DFT results

| crystal | case | functional | remark | result |
|---|---|---|---|---|
| C-precovered Mo(110) (5.3 C per nm²) with adsorbed MoCl | surface cell area 1.12 nm² | rev-vdW-DF2 | this method missed its lab check on clean surfaces; the surface itself rearranges; the layer rearranges into a higher form than its reference, and a lower one may exist; the layer has a lower arrangement that the search missed | formation energy referenced to solid Mo and gas-phase HCl and H2 -1.87 eV; coverage-induced change in adsorption energy from the clean surface (positive if weaker) -1.14 eV |
| Al(N(CH3)2) adsorbed on Al-terminated RuAl(100) | - | RPBE//rev-vdW-DF2 | the same calculation in rev-vdW-DF2 missed its lab check | reaction energy to form it from solid aluminum and gaseous CH4, NH3 and H2 2.25 eV |
| CHCHCHCCH* on Si-terminated IrSi(011) (setting with b < a < c) | - | r2SCAN+rVV10//rev-vdW-DF2 | the same calculation in rev-vdW-DF2 missed its lab check | ΔE_form (ref. CH4(g) and H2(g)) 6.20 eV |
| CH2C(CH)CH2/ε-TaN(10-11) (N-terminated surface) | - | RPBE//rev-vdW-DF2 | the same calculation in rev-vdW-DF2 missed its lab check | ΔE_form (ref. CH4(g) and H2(g)) 4.07 eV |
| Zr(CH3)Cp adsorbed on Si-terminated ZrSi2(021) (axes c < a < b) | - | rev-vdW-DF2 | this method missed its lab check | formation energy referenced to solid Zr and gas-phase CH4 and H2 3.50 eV |
| V_Si near the 4H-SiC/SiO2 interface, SiO2 on both polar faces | 6.4 Å into the 4H-SiC from interface 2, the C face, (000-1), of 4H-SiC against SiO2, at a site bonded to 4 C, Fermi level at the VBM of 4H-SiC, against Si | HISS | one site in one model; not checked against measurements | formation energy of the defect with charge q = -1 10.04 eV; formation energy of the defect with charge q = -2 12.85 eV; formation energy of the defect with charge q = -3 15.98 eV; formation energy of the defect with charge q = -4 19.61 eV |
| Al(CH3CH(CH2)CH3)F on the Al-terminated Al3Ta(110) surface | - | RPBE//rev-vdW-DF2 | the same calculation in rev-vdW-DF2 missed its lab check | reaction energy to form it from solid aluminum and gaseous CH4, HF and H2 1.40 eV |
| CHCCHC adsorbed on the Ni (111) facet | - | rev-vdW-DF2 | this method missed its lab check | ΔE_form (ref. CH4(g) and H2(g)) 4.85 eV |